Simulation summary

formula	space group	functional	result
Ba2AuIn5	Cmcm, No. 63	r²SCAN	calculated density 7.21 g/cm^3; formation energy ΔE_cp relative to the most competing phases 49 meV atom⁻¹; cohesion energy 3.02 eV per atom; DOS(E_F) 0.37 per eV per atom
Y3RuO7	C222_1, No. 20	r²SCAN	calculated density 5.61 g/cm^3; formation energy ΔE_cp relative to the most competing phases -9 meV atom⁻¹; cohesion energy 6.55 eV per atom